First-principles data

TeSe2 in R-3m, No. 166, vacancy on the tellurium sublattice (VTe), Δμ at the growth limit of lowest defect ΔH_f by r2SCAN+rVV10 with HSE06 band edges (remark: further charges may be stable) → formation energy with Fermi level in mid gap 1.22 eV
YCuMgTe3 in P2_1/m, No. 11, hole carriers by r2SCAN + spin-orbit coupling (remark: The undoped crystal's own electrons and holes change the coefficient by 10 μV/K or more up to 10¹⁸ per cm³ at 600 K and up to 10¹⁹ at 900 K, and the second set's often at heavier doping and lower temperature too. Those values hang on the gap, and on giving electrons and holes the same relaxation time. r2SCAN usually makes a gap too narrow. HSE06 gives these bands a gap of 0.88 eV) → Seebeck coefficient at 600 K (doping 1e+21 per cm³) 19 μV/K
LiFe2Br8 in P-1, No. 2 by r2SCAN+U+rVV10 → net magnetic moment 0.0 μB per atom
heterosite iron phosphate by r2SCAN + spin-orbit coupling → orbital moments (spins along c, Fe) 0.015 μB, orbital moments (spins along a, Fe) 0.014 μB